| compound | space group | method | remark | Ea(NH3* dissociation, r2SCAN) [eV] | energy of the NH3 dissociation transition state with the r2SCAN functional [eV] |
|---|---|---|---|---|---|
| (100)-oriented NbFeAl surface | Amm2, no. 38 | r²SCAN | on the Nb side of (100), next to Nb | 0.90 | -0.094 |